Computed values

Ni substituted for a single top-layer Ti atom at the Si/Ti-terminated (131) face of C54-structured TiSi<sub>2</sub>, axis convention a < b < c | rev-vdW-DF2 | z(Ni) − z(top atoms of clean surface) -0.55 angstrom | deviation of the nickel atom from the regular lattice position 0.50 angstrom | shortest Ni–Si distance 2.38 angstrom | shortest Ni–Ti distance 2.72 angstrom | net charge on nickel (Bader partitioning) -0.43 e | largest atomic displacement in the host lattice 0.26 angstrom
one Ni atom filling a monovacancy 4.4 Å beneath the Ru(10-11) surface | rev-vdW-DF2 | z(Ni) − z(top atoms of clean surface) -4.38 angstrom | deviation of the nickel atom from the regular lattice position 0.01 angstrom | shortest Ni–Ru distance 2.63 angstrom | net charge on nickel (Bader partitioning) 0.01 e | largest atomic displacement in the host lattice 0.04 angstrom